DFT results

hydroxylated monoclinic HfO2(-111) with terminal and bridging OH densities of 2.3 and 2.3 nm⁻² respectively, band of the Hf-O stretch of OH bonded to Hf and Zn (mixed with the skeletal bend at Zn bonded to C and two O; one mode per cell) at the reacting site after the step O-H* + ZnEt2 → O-ZnEt* + C2H6, A_cell = 1.3 nm² by rev-vdW-DF2 (remark: not checked against measurements; the product may have lower forms) → per-cell infrared absorption intensity for light polarized normal to the surface 19 km/mol
2×1 Si(001) surface (clean except at the reaction site), band of the Ge-H stretch of GeH bonded to three Si (one mode per cell) at the reacting site before the step Cl* + H* → HCl(g) (at the two atoms of one dimer (Si-Cl and Ge-H)), A_cell = 2.4 nm² by rev-vdW-DF2 (remark: not checked against measurements) → per-cell infrared absorption intensity for light polarized normal to the surface 16 km/mol
β-Si3N4(0001) functionalized with NH2 at 6.0/nm² and NH at 6.0/nm², band of the symmetric N-H stretch of weakly hydrogen-bonded NH2 bonded to Si (one mode per cell) at the reacting site before the step N-H* + SiH2I2 → N-SiH2I* + HI, A_cell = 1.5 nm² by rev-vdW-DF2 (remark: not checked against measurements) → per-cell infrared absorption intensity for light polarized normal to the surface 0.1 km/mol
clean Si0.25Ge0.75(001)-2×1, band of the Si-Si stretch of SiH3 bonded to Si (mixed with the motion of the slab's own bonds; one mode per cell) at the reacting site after the step SiH4(g) → SiH3* + H* (at the two atoms of one dimer (bare Si and bare Si)), 2.5 nm² cell by r2SCAN+rVV10 (remark: not checked against measurements; this method's intensities are noisy on Si and Ge, and weak ones by twofold or more; the product may have lower forms) → per-cell infrared absorption intensity for light polarized normal to the surface 0.3 km/mol
Ge(100)-2×1 saturated with one OH and one H per dimer (OH groups aligned on one side of the row), band of the bend of GeH bonded to three Ge (the lower in wavenumber of 2 such; one mode per cell) at the reacting site after the step O-H* + Hf(NMe2)4 → O-Hf(NMe2)3* + HNMe2, A_cell = 1.3 nm² by GGA-PBEsol (remark: not checked against measurements; the product may have lower forms) → per-cell infrared absorption intensity for light polarized normal to the surface 1.1 km/mol
amorphous InGaZnO4 with 6.9 OH per nm², band of the bend of OH bonded to In and Zn (the higher in wavenumber of 2 such; one mode per cell), 1.2 nm² cell by rev-vdW-DF2 (remark: not checked against measurements; one small patch, and a learned potential made the glass) → per-cell infrared absorption intensity for light polarized normal to the surface 2.1 km/mol
bare Ru(0001), band of the Ru-S stretch of S bonded to C and three Ru (mixed with the skeletal bend at Ru bonded to 9 Ru and S; skeletal bend at S bonded to C and three Ru; the higher in wavenumber of 2 such; one mode per cell) at the reacting site after the step EtSH → SEt* + H* (EtSH dissociates at a bond to H), 1.0 nm² cell by rev-vdW-DF2 (remark: not checked against measurements; the product may have lower forms) → per-cell infrared absorption intensity for light polarized normal to the surface 0.0 km/mol
SiO2(101) (α-cristobalite, 4.9 NH2/nm²), band of the symmetric N-H stretch of hydrogen-bonded NH2 bonded to Si (one mode per cell) at the reacting site after the step N-H* + Hf(NEtMe)4 → N-Hf(NEtMe)3* + HNEtMe, A_cell = 1.6 nm² by rev-vdW-DF2 (remark: not checked against measurements; one of several forms of this termination; the product may have lower forms) → per-cell infrared absorption intensity for light polarized normal to the surface 64 km/mol